Calculated properties

According to r2SCAN+rVV10, the (301) surface of BaIn$_{4}$Se$_{7}$ (Pmn2$_{1}$, #31) has a specific surface energy of 0.6 J m⁻².

At the r2SCAN meta-GGA level, the (10-11) surface of Sr3Ga2O6 (R-3m) (remark: may be polar) shows a specific surface energy of 1.2 J m⁻².

At the r2SCAN meta-GGA level, the (112) surface of ZrW7 (P4/mmm) shows a specific surface energy of 3.2 J m⁻².

At the r2SCAN meta-GGA level, the (20-21) surface of ScHfN$_{2}$ (P6$_{3}$/mmc, #194) shows a specific surface energy of 2.0 J m⁻².

At the r2SCAN meta-GGA level, the (100) surface of Ag$_{5}$B$_{3}$ (I4/mcm, #140) shows a specific surface energy of 0.5 J m⁻².

According to r2SCAN meta-GGA, the (001) surface of Cu2CdSiSeS3 (Cm) has a specific surface energy of 0.4 J m⁻².

At the r2SCAN meta-GGA level, the (100) surface of Zr$_{12}$AgAl$_{3}$ (P4/mmm, #123) shows a specific surface energy of 1.7 J m⁻².

According to r2SCAN meta-GGA, the (100) surface of L12 YPd$_{3}$ has a specific surface energy of 1.7 J m⁻².